Calculated properties

We ran r2SCAN+rVV10 on the etch step (*Si)(*SiH)SiF2 + F(g) → (*Si)SiF3 + *SiH• (F• breaking the Si-Si chain bond; once the site has reacted with 1 HF) on slab of Si(110) whose top-layer atoms are each capped with one H (1.25 nm² cell) (remark: its k-points omit Γ, so the gap may be too wide) and found that its highest occupied level of the slab (before the step, relative to vacuum) is -5.50 eV and its lowest unoccupied level of the slab (before the step, relative to vacuum) is -3.45 eV. We ran r2SCAN+rVV10 on the reaction N-H* + W(NtBu)2(NMe2)2 → N-W(NtBu)(NHtBu)(NMe2)2* (addition across a double bond) on β-Si3N4(0001) with NH2 at 6.0 × 10¹⁴ cm⁻² and NH at 6.0 × 10¹⁴ cm⁻² (1.50 nm² cell) and found that its highest occupied level of the slab (before the step, relative to vacuum) is -4.24 eV, its lowest unoccupied level of the slab (before the step, relative to vacuum) is -0.54 eV and its change in the cell's outward dipole (at the transition state, from the surface before the step) is 0.15 e Å. When the reaction Y-O-H* + ZrCl4 → Y-O-ZrCl3* + HCl (next cycle's ligand exchange; following O-H* + YCp3 → O-Y(C5H5)2* + CpH and then O-Y(C5H5)2* + H2O → O-Y(C5H5)(OH)* + CpH and then O-Y(C5H5)(OH)* + H2O → O-Y(OH)2* + CpH; the grafted Y is bonded to three O and one OH of the surface) on α-cristobalite SiO2(101) with a single-silanol density of 4.9 nm⁻² (1.63 nm² cell) is calculated with r2SCAN+rVV10 (remark: a surface group had already gained or lost an atom, unlike in the equation; the starting fragment isn't quite the equation's), the highest occupied level of the slab (before the step, relative to vacuum) is -6.86 eV, the lowest unoccupied level of the slab (before the step, relative to vacuum) is -1.23 eV and the change in the cell's outward dipole (at the transition state, from the surface before the step) is -0.52 e Å. When the etch step (*Ge)(*Si)GeF2 + HF(g) → (*Ge)GeF3 + *SiH (HF breaking the Ge-Si back bond; once the site has reacted with 1 HF) on H-terminated Si0.5Ge0.5(100)-(2×1) with one H per dimer atom (at the Ge that starts bonded to F at 1.75, F at 1.77, Si at 2.39 and Ge at 2.43 Å, whose 2.39 Å bond breaks, 1.22 nm² cell) is calculated with r2SCAN+rVV10 (remark: its k-points omit Γ, so the gap may be too wide; one random arrangement of the alloy), the highest occupied level of the slab (before the step, relative to vacuum) is -5.43 eV and the lowest unoccupied level of the slab (before the step, relative to vacuum) is -3.69 eV. When the reaction O-H* + TiCl4 → O-TiCl3* + HCl (first ligand exchange) on hydroxylated α-Al2O3(1-102) slab carrying 4.1 terminal OH and 4.1 bridging OH groups per square nanometre (1.22 nm² cell) is calculated with r2SCAN+rVV10, the highest occupied level of the slab (before the step, relative to vacuum) is -6.54 eV and the lowest unoccupied level of the slab (before the step, relative to vacuum) is -1.35 eV.